rhombohedral Be3ZnS2Se2 (R3m, rhombohedral), (0001) biaxial strain, ε∥ = -4.5%, ε⊥ = 0 | HSE06+BSE | n_BSE(589 nm) 2.495
monoclinic ZnCdAl4O8 (C2/m, monoclinic) | HSE06+BSE | n_BSE(589 nm) 1.858